Crystal  Symmetry  Functional  DOS(EF) (with SOC) [per eV per atom]  E_coh (SOC) [eV/atom]
orthorhombic HfTaNb₆  #38  r²SCAN  1.35  6.42